bilayer of GaSe-type Ga2SSe (S-Ga-Ga-Se from the bottom) on ZrS2 sliding from AbC AccA to AbC BaaB stacking, site letters run upward, cations lowercase and anions uppercase, layers constrained to equal in-plane lattice constants
functional: r2SCAN+rVV10
remark: not checked against measurements
lattice parameter: 3.670 Å
biaxial strain ε applied to the ZrS2 layer: -0.18 %
biaxial strain of the GaSe-type Ga2SSe (S-Ga-Ga-Se from the bottom) layer: 0.16 %
magnitude of the electrostatic potential step across a lone GaSe-type Ga2SSe layer on this lattice: 0.215 V
change in the potential step ΔV = V(vacuum above) − V(vacuum below): -39.7 mV
2D switchable OOP polarization (half the absolute change in dipole moment per area): 0.176 pC/m